Computed values

We ran r²SCAN+rVV10 on Be2GaAlSbAsTe2 (R3m) and found that its net spin moment is 0.00 μ_B/atom. We ran r2SCAN on the (010) surface of SrY4Si3O13 (P1) (remark: may be polar) and found that its surface energy σ is 1.85 J/m². We ran HSE06 on MgIn2SnSb4 (I-42m) and found that its calculated lowest direct bandgap is 0.73 eV. When SnIr2O6 (Pmma) is calculated with r2SCAN, the ΔE_f is -1.23 eV per atom. We ran r2SCAN on the (21-1) surface of OsIrSiP7 (Pc) (remark: may be polar) and found that its surface energy σ is 1.41 J/m². When ordered Ta5Te2.5Se6.5 (Cmc21) is calculated with r²SCAN+rVV10, the maximum local magnetic moment is 0.75 μB, the magnetisation μ_0M is 0.04 T, the absolute DOS spin polarization at E_F is 28 % and the energy change from FM to the most stable non-FM ordering is 5 meV per magnetic atom. We ran r2SCAN on the (21-1) surface of La2YScO6 (P21/c) and found that its surface energy σ is 1.10 J/m². We ran r2SCAN on Er5Pd2Cu2 (I4/mmm) and found that its calculated density is 10.09 g/cc, its energy relative to competing phases is 35 meV atom⁻¹ and its density of states at the Fermi level is 0.69 per eV per atom. When Sm2Ge2O7 (P41212) is calculated with r2SCAN, the compression modulus is 142 GPa. We ran r2SCAN on HgIr2Se4 (Fd-3m) and found that its ΔE_f is -0.36 eV per atom. When Mg4Ta3Mo6Ga2C6 (C2/m) is calculated with r2SCAN, the calculated density is 8.02 g/cc, the energy relative to competing phases is 45 meV atom⁻¹, the E_coh is 5.77 eV per atom and the density of states at the Fermi level is 0.44 per eV per atom. We ran the study of doping limits (r²SCAN+rVV10, against HSE06's band edges) on CuPt-ordered InGaAs2 (R3m) and found that its E_pin(p-type) − E_VBM is -0.69 eV and its n-type dopability limit below the conduction-band minimum (CBM) is -0.91 eV.